First-principles data

Sr2Ge2Se5 (P21/c) was studied in DFT (r2SCAN), where its electronic band gap at the r2SCAN level without SOC equals 1.64 eV.

C26H36CoN2O14 (P-1) was studied in r2SCAN+rVV10, where its convex hull distance ΔE_hull equals 146 meV per atom, its E_coh equals 4.76 eV per atom and its theoretical density equals 1.62 g cm⁻³.

Hf4MnPd15 (P4/mmm) was studied in DFT (r2SCAN), where its magnetization M equals 0.2 Bohr magnetons per atom.

LaIClF (R3m) was studied in r2SCAN+rVV10 shifted to the HSE06 gap, where its threshold energy for direct absorption of 1 per micrometer equals 4.16 eV, its calculated E_onset − Eg equals 0.04 eV, its threshold energy for direct absorption of 10 per micrometer equals 4.71 eV, its direct absorption coefficient at 589 nm equals 0.00 per μm and its ideal PCE at 0.5 μm absorber thickness (direct transitions only) equals 0.0 %.

Within r2SCAN+rVV10, Mg2CdZnSe4 (I-42m) is found to have a nearest-neighbour bond length d(Zn–Se) of 2.45 Å, a nearest-neighbour bond length d(Mg–Se) of 2.56 Å and a nearest-neighbour bond length d(Cd–Se) of 2.65 Å.

KCa2Cd2Sb3 (Pnma) was studied in r2SCAN+rVV10, where its hole mass along the b-axis equals 0.33 m_0, its effective hole mass parallel to a equals 0.53 m_0 and its mh* along c equals 0.74 m_0.

Within r2SCAN+rVV10, Ta3Te4S2 (P3m1) is found to have a cell volume per atom of 25 Å3/atom.

NiRhRuO6 (P-31c) was studied in r2SCAN+U, where its average net Bader charge per Ni atom equals 1.44 e, its average net Bader charge per Rh atom equals 1.76 e, its average net Bader charge per Ru atom equals 2.08 e and its average net Bader charge per O atom equals -0.88 e.

Y2ScMgC (P4/mmm) was studied in DFT (r2SCAN), where its interband imaginary permittivity ε″ at 3 eV equals 11 and its interband imaginary permittivity ε″ at 5 eV equals 5.2.

Ni2Cu3In (P6/mmm) was studied in DFT (r2SCAN), where its colour parameter L* equals 77, its color coordinate a* equals 0.00, its yellowness (b*) equals -3 and its C* value in CIELAB color space equals 3.

Within DFT (r2SCAN), Tb3Ag3Ga8 (Immm) is found to have a nearest-neighbour Ga–Ga distance of 2.49 Å, a nearest-neighbour bond length d(Ag–Ga) of 2.63 Å and a nearest-neighbour bond length d(Tb–Ga) of 3.07 Å.

Within DFT (r2SCAN), Y3BeCrS7 (P63) is found to have a cell volume per atom of 20 Å3/atom.